DFT (r2SCAN) run on Zr4PtZn in C2/m, (100) surface, 21.7 Å film (remark: doubtful: it includes the strain energy of another functional's geometry) finished: surface energy = 2.16 J/m2
DFT (r2SCAN) run on Cd1 Se1 Te2 Zn2 in I-4m2, neutral missing Zn atom (VZn), 30-atom cell, chemical potentials of the pure elements finished: formation energy = 2.87 eV
MACE-MPA-0 (machine-learned potential) run on Co1 Pt2 W1 in I4/mmm (remark: without LO-TO splitting) finished: highest zone-center phonon frequency = 202 cm-1
DFT (r2SCAN) run on luzonite Cu3AsS4, C atom occupying a S lattice site (CS), 1-in-16 replacement finished: substitution energy = 3.45 eV
DFT (PBEsol) run on Co5 Pd1 Pt2 in Pmm2, Ga atom occupying a Pt lattice site (GaPt) (next to 6 Co, 4 Pd and 2 Pt), 1-in-8 replacement finished: lattice constant a = 3.677 Å, lattice constant b = 3.672 Å, lattice constant c = 7.226 Å, mean distance from the doped site to its 12 nearest neighbours = 2.643 Å, change in volume per atom = -0.528 %
DFT (r2SCAN) run on Hf2 N2 Zr1 in R3m finished: density of states within about 0.2 eV of the Fermi level = 0.612 states/eV per atom
DFT (PBEsol) run on Ba2Mg6Sn3 in P-62m finished: elastic constant C33 = 77.10 GPa, elastic constant C44 = 26.11 GPa, Poisson's ratio (Hill average) = 0.215, longitudinal speed of sound in a polycrystal = 4.170 km/s, transverse speed of sound in a polycrystal = 2.513 km/s, elastic Debye temperature = 269.7 K
DFT (PBEsol) run on Cu2 Ge1 S2 Te2 Zn1 in P1 finished: median energy of the optical transitions = 2.627 eV
MS0 run on Ir4 Pt5 in I4/mmm, neutral missing Pt atom (VPt) (next to 6 Ir and 6 Pt), 27-atom host supercell finished: density of states within about 0.4 eV of the Fermi level = 1.257 states/eV per atom
hybrid DFT (HSE06) run on delta-AuSn in P63/mmc, Fe substituting for Au, 1 in 16 finished: density of states within about 0.4 eV of the Fermi level = 0.282 states/eV per atom, spin polarisation near the Fermi level = -4.21 %, net spin moment of the cell = 2.962 μB, largest spin moment on one atom = 3.119 μB
rev-vdW-DF2 run on Ga3 Pt2 Sc3, (10-10)-oriented film, ca. 12 Å thick, in the ordered crystal's own setting, outermost Pt sites occupied by Ir finished: work function = 3.71 eV
DFT (PBEsol) run on ordered BeZn0.25Cd0.75S0.5Te1.5 in Fmm2 finished: hole mass (harmonic mean over directions) = 0.269 m_e, energy of mixing from Be2Cd2STe3 and Be2Zn2STe3 in the Pmm2 structure = 2.012 meV/atom
hybrid DFT (HSE06) run on pyrite-type GeN2 in Pa-3, Ta atom occupying a Ge lattice site (TaGe), 1-in-8 replacement finished: calculated widest gap near the Fermi level = 0.839 eV, net spin moment of the cell = 1 μB, largest spin moment on one atom = 0.484 μB
r²SCAN+rVV10 run on Al1 Ru4 Ta3 in R-3m, Nb atom occupying a Ta lattice site (NbTa) (8-fold site), 1-in-12 replacement finished: substitution energy = 0.21 eV
DFT (PBEsol) run on KTeOF3 in P21, Bi substituting for Te, 1 in 4 finished: lattice constant a = 5.969 Å, lattice constant c = 7.895 Å, mean distance from the doped site to its 4 nearest neighbours = 2.189 Å
HISS+SOC run on La2GaSi3 in Fmmm, K substituting for La (next to 4 Ga and 8 Si), 12.5% K finished: density of states within about 0.4 eV of the Fermi level = 0.396 states/eV per atom
rVV10 run on PtSeTe in P-3m1, neutral Te-on-Pt antisite (next to 3 Se and 3 Te), 36-atom cell, from the pure elements finished: formation energy = 1.56 eV
DFT (r2SCAN) run on Zr3PAs in Cmcm finished: density of states within about 0.4 eV of the Fermi level = 0.557 states/eV per atom
PET-OMat-S (machine-learned potential) run on ordered In0.8Al0.2P0.8Sb0.2 in I-4m2, Ge atom occupying a P lattice site (GeP) (next to 4 In), 1-in-12 replacement finished: substitution energy = 0.98 eV
SG4 run on Al1 Ce2 Ru2 in Cmce, (1 1 0) facet, film 10.1 angstroms in thickness (remark: doubtful: it includes the strain energy of another functional's geometry) finished: surface energy = 1.50 J/m2
DFT (PBEsol) run on Al3 V2 in C2/m, neutral vanadium-on-Al antisite (14-fold site), 30-atom host supercell finished: density of states within about 0.4 eV of the Fermi level = 0.624 states/eV per atom
hybrid DFT (HSE06) run on O4 Ta1 Y1 in Pmn21, (1 0 0) facet, film 5.3 angstroms in thickness finished: surface energy = 1.05 J/m2
DFT (r2SCAN) run on Ga1 Pd2 Sc2 in Immm, (1 0 0) facet, film 6.4 angstroms in thickness finished: density of states within about 0.2 eV of the Fermi level = 0.757 states/eV per atom
hybrid DFT (HSE06) run on Ni6MnFe5 in Cm finished: net magnetic moment = 1.92 μB/atom